Calculated properties

Sc3IrC4 in C2/m; r2SCAN; shear elastic modulus 132 GPa; E 325 GPa; Poisson coefficient 0.23; ρ_calc 6.71 g/cc; hydrostatic bulk modulus 199 GPa; AU 0.09
InS in P63/mmc; r2SCAN+rVV10; shear elastic modulus 17.2 GPa; E 43.7 GPa; Poisson coefficient 0.27; ρ_calc 4.61 g/cc; hydrostatic bulk modulus 28.7 GPa; AU 1.4; vs measured: InS (Pnnm): density 5.18 g/cm³
skutterudite EuRu4Sb12; r2SCAN; shear elastic modulus 50.9 GPa; E 131 GPa; Poisson coefficient 0.28; ρ_calc 8.22 g/cc; hydrostatic bulk modulus 101 GPa; AU 0.34
C4H7N8NaO3 in P-1; r2SCAN+rVV10; shear elastic modulus 10.9 GPa; E 28.9 GPa; Poisson coefficient 0.32; ρ_calc 1.83 g/cc; hydrostatic bulk modulus 22.8 GPa; AU 8.3
AgTaO(SeO3)2 in Cmcm; r2SCAN+rVV10; shear elastic modulus 39.5 GPa; E 94.9 GPa; Poisson coefficient 0.20; ρ_calc 6.15 g/cc; hydrostatic bulk modulus 47.1 GPa; AU 2.5
Pd6GaSb2 in P-62m; r2SCAN; shear elastic modulus 37.9 GPa; E 105 GPa; Poisson coefficient 0.38; ρ_calc 10.6 g/cc; hydrostatic bulk modulus 138 GPa; AU 2.2
Sc8SnS4 in I4/m; r2SCAN; shear elastic modulus 37.8 GPa; E 98.6 GPa; Poisson coefficient 0.30; ρ_calc 3.76 g/cc; hydrostatic bulk modulus 83.0 GPa; AU 1.4
Sc8CS3 in R-3m; r2SCAN; shear elastic modulus 43.7 GPa; E 109 GPa; Poisson coefficient 0.25; ρ_calc 3.24 g/cc; hydrostatic bulk modulus 72.2 GPa; AU 0.38
CeCr(PO4)2 in P-3; r2SCAN+U; shear elastic modulus 59.3 GPa; E 139 GPa; Poisson coefficient 0.17; ρ_calc 4.47 g/cc; hydrostatic bulk modulus 63.1 GPa; AU 1.2
Ca6Ge2ON in Fm-3m; r2SCAN; shear elastic modulus 43.8 GPa; E 107 GPa; Poisson coefficient 0.22; ρ_calc 3.23 g/cc; hydrostatic bulk modulus 62.7 GPa; AU 0.17
LaTa4Ge2 in Cmmm; r2SCAN; shear elastic modulus 66.8 GPa; E 173 GPa; Poisson coefficient 0.29; ρ_calc 12 g/cc; hydrostatic bulk modulus 137 GPa; AU 1.0
MnNiRuSn in F-43m; r2SCAN; shear elastic modulus 72.4 GPa; E 191 GPa; Poisson coefficient 0.32; ρ_calc 9.53 g/cc; hydrostatic bulk modulus 177 GPa; AU 1.0
Y2PtAu3Ga4 in P-4m2; r2SCAN; shear elastic modulus 26.0 GPa; E 72.6 GPa; Poisson coefficient 0.39; ρ_calc 10.7 g/cc; hydrostatic bulk modulus 113 GPa; AU 1.1
ErSi in Cmcm; r2SCAN; shear elastic modulus 72.4 GPa; E 175 GPa; Poisson coefficient 0.21; ρ_calc 7.79 g/cc; hydrostatic bulk modulus 99.4 GPa; AU 0.49; vs measured: density 7.852 g/cm³ (TlI type, X-ray)
Li4WO5 in P-1; r2SCAN; shear elastic modulus 61.6 GPa; E 152 GPa; Poisson coefficient 0.23; ρ_calc 5.48 g/cc; hydrostatic bulk modulus 92.4 GPa; AU 1.9
K2Na2Eu4Ta2O13 in C2/c; r2SCAN; shear elastic modulus 45.5 GPa; E 117 GPa; Poisson coefficient 0.28; ρ_calc 6.32 g/cc; hydrostatic bulk modulus 87.6 GPa; AU 0.44
CaCu3Ga4 in P4/mmm; r2SCAN; shear elastic modulus 33.2 GPa; E 87.9 GPa; Poisson coefficient 0.32; ρ_calc 6.29 g/cc; hydrostatic bulk modulus 82.6 GPa; AU 0.62
WPt2Si3 in Pmc21; r2SCAN; shear elastic modulus 106 GPa; E 273 GPa; Poisson coefficient 0.29; ρ_calc 12.4 g/cc; hydrostatic bulk modulus 216 GPa; AU 0.38
La2PtAuZn4 in Amm2; r2SCAN; shear elastic modulus 27.1 GPa; E 73.6 GPa; Poisson coefficient 0.35; ρ_calc 9.59 g/cc; hydrostatic bulk modulus 81.1 GPa; AU 1.5
CaPd4 in I4/m; r2SCAN; shear elastic modulus 40.8 GPa; E 110 GPa; Poisson coefficient 0.35; ρ_calc 9.27 g/cc; hydrostatic bulk modulus 118 GPa; AU 1.1
CaY2Zn6 in P6/mmm; r2SCAN; shear elastic modulus 38.1 GPa; E 95.3 GPa; Poisson coefficient 0.25; ρ_calc 5.56 g/cc; hydrostatic bulk modulus 61.3 GPa; AU 0.49
MnCr2MoO8 in Cmmm; r2SCAN+U; shear elastic modulus 111 GPa; E 286 GPa; Poisson coefficient 0.29; ρ_calc 5.29 g/cc; hydrostatic bulk modulus 228 GPa; AU 2.1
MgCN2 in I-42d; r2SCAN; shear elastic modulus 17.4 GPa; E 47.5 GPa; Poisson coefficient 0.37; ρ_calc 1.94 g/cc; hydrostatic bulk modulus 39.9 GPa; AU 2.7
Fe4Co8Al3Si in R-3m; r2SCAN; shear elastic modulus 122 GPa; E 308 GPa; Poisson coefficient 0.26; ρ_calc 7.43 g/cc; hydrostatic bulk modulus 212 GPa; AU 0.64